Within HSE06-D3(BJ)//r2SCAN+rVV10, the reaction AgBr* → Ag vacancy + AgBr(g) at a top Ag atom (originally bonded to 4 Cl) on AgCl surface with (100) orientation (1.81 nm^2 surface supercell) (remark: not checked against measurements; the whole slab distorted, so it may not be the real surface) is found to have a ΔE_des of the etch product of 2.91 eV.
The reaction Al(NMe2)* + 2 F* → Al vacancy + AlF2(NMe2)(g) at a top Al atom (originally bonded to 6 F) on α-AlF3(01-12), six-coordinated site (1.92 nm^2 surface supercell) was studied in HSE06-D3(BJ)//r2SCAN+rVV10 (remark: not checked against measurements), where its ΔE_des of the etch product equals 5.00 eV.
Within rev-vdW-DF2//r2SCAN+rVV10, the reaction In(SCH3)3* → In vacancy + In(SCH3)3(g) at a top In atom (originally bonded to 6 F) on InF3 surface with (01-12) orientation (1.17 nm^2 surface supercell) (remark: not checked against measurements; a state may be metastable) is found to have a ΔE_des of the etch product of 3.43 eV.
Within ωB97M-V//r2SCAN+rVV10, the reaction LaBr3* → La vacancy + LaBr3(g) at a top La atom (originally bonded to 8 Cl) on LaCl3 surface with (10-10) orientation (1.96 nm^2 surface supercell) (remark: not checked against measurements) is found to have a ΔE_des of the etch product of 5.48 eV.
Within r2SCAN+rVV10, the reaction Zr(OiPr)* + 3 F* → Zr vacancy + ZrF3(OiPr)(g) at a top Zr atom (originally bonded to 6 F) on β-ZrF4(100) surface (1.54 nm^2 surface supercell) (remark: not checked against measurements) is found to have a ΔE_des of the etch product of 3.98 eV.
The reaction Ga(PMe3)* + 3 F* → Ga vacancy + GaF3(PMe3)(g) at a top Ga atom (originally bonded to 5 F) on amorphous GaF3 (1.39 nm² cell) was studied in rev-vdW-DF2//r2SCAN+rVV10 (remark: not checked against measurements; a state may be metastable; one site of one small amorphous model), where its ΔE_des of the etch product equals 2.58 eV.
The reaction Pd(THF)2* + 2 Cl* → Pd vacancy + PdCl2(THF)2(g) at a top Pd atom (originally bonded to 4 Cl) on α-PdCl2(110) (1.55 nm² cell) was studied in r2SCAN+rVV10 (remark: not checked against measurements; a state may be metastable), where its ΔE_des of the etch product equals 3.43 eV.
Within ωB97M-V//r2SCAN+rVV10, the reaction Al(SCH3)3* → Al vacancy + Al(SCH3)3(g) at a top Al atom (originally bonded to 3 F and 3 O) on fluorinated α-Al2O3(0001), with 10.2 F per nm² (in a rebuilt form of the surface, 1.37 nm² cell) (remark: not checked against measurements; a state may be metastable; the surface has many rebuilt forms, and lower ones may exist) is found to have a ΔE_des of the etch product of 5.76 eV.